At the DFT (r2SCAN) level, substitutional Ni at the Rh site of the Σ5 (310)[001] symmetric tilt grain boundary in CsCl-type RhAl (Rh substitutional site, 1.3 Å off the boundary plane, 1 solute/0.84 nm²) (remark: not checked against measurements) shows a segregation energy from a substitutional site in bulk RhAl (negative if bound) of -0.62 eV.